AM05 gives the Ni-Ag-Cu-In compound Ni2AgCuIn2 (P3m1, #156) (biaxial ε∥ = -1%, (11-20) plane) a mean density of states in a window of roughly ±0.2 eV centred on EF of 0.475 states/eV per atom.